Computed values

## Mn monomer at a close-packed step on Ni(100)
RPBE results
adsorption energy difference between the foot of the step and the terrace (step minus terrace, negative if the step is favored): -0.427 eV

## a single Fe adatom at an A step (with a square microfacet) of Pt(111)
r2SCAN+rVV10 results
remark: the slab's magnetism may be an artefact
adsorption energy difference between the foot of the step and the terrace (step minus terrace, negative if the step is favored): -1.097 eV